First-principles data

| compound | case | method | remark | initial-state part of the C 1s shift (relative to C bonded to H and 2 O in gaseous HCOOH) [eV] |
|---|---|---|---|---|
| a-HfO2 (6.7 F/nm²) | C atom (in CHO2; bonded to H and 2 O) of reacted HCOOH (split into CHO2 (on Hf) and H (on O)), surface coverage 0.84 nm⁻² | r²SCAN ΔSCF on r²SCAN+rVV10 geometries | not checked against measurements; one small patch, and a learned potential made the glass; the surface is metastable, as it has a lower form; other products may be lower | 0.48 |